Calculated properties

Calculations on a surface Ru atom (bonded to H, 6 Al and 4 Ru; 0.1 Å above the adsorbate-free surface's top heavy atom) beside reacted AlHMe2 (split into C2H6Al (on Ru) and H (on Ru)) on pristine RuAl(110) (surface coverage 1.00 nm⁻²) with r2SCAN+rVV10 (remark: other products may be lower) yield a Ru–H bond length of 1.82 Å, a shortest Ru-Al bond distance of 2.58 Å, a longest Ru–Al bond length of 2.63 Å, a smallest bonded Ru–Ru distance of 2.90 Å and a maximum Ru–Ru bond length of 3.04 Å.
With r2SCAN+rVV10, we obtain for a surface Ru atom (bonded to H and 9 Ru, and to Si of the adsorbate; 0.1 Å above the adsorbate-free surface's top heavy atom; one of 3 alike) beside reacted SiH3(NMe2) (split into C2H6NSi (on Ru) and 3 × H (on Ru)) on clean (0001) surface of ruthenium (surface coverage 0.99 nm⁻²) (remark: other products may be lower) a Ru–H bond length of 1.80 Å, a smallest bonded Ru–Ru distance of 2.62 Å, a maximum Ru–Ru bond length of 2.83 Å and a length of the Ru-Si bond to the adsorbed species of 2.35 Å.